Simulation summary

r²SCAN gives a thin film exposing the (10-10) face of Hf2AlB6 (about 9 Å thick ({11-20} on the underlying hexagonal axes), with Zr for the outermost Hf) (remark: doubtful) a density of states within about 0.2 eV of the Fermi energy of 0.308 states/eV per atom. DD-RSH-CAM predicts that erbium incorporated on the titanium sublattice (Er_Ti) in orthorhombic BaTiO3 (1 in 8) has a calculated HOMO-LUMO gap of 4.865 eV, a net μ_spin per cell of 4 μ_B and a largest on-site spin moment of 3.946 μ_B. r²SCAN predicts that a BaRhCu2(11-20) slab [R3m] (6.4 Å film) has a density of states within about 0.2 eV of the Fermi energy of 0.541 states/eV per atom. HSE06 predicts that mercury incorporated on the gallium sublattice (Hg_Ga) in Ga2S2Se [I4_1md] (1 in 12) (remark: doubtful: it includes the strain energy of another functional's geometry) has an energy of substitution of 2.72 eV.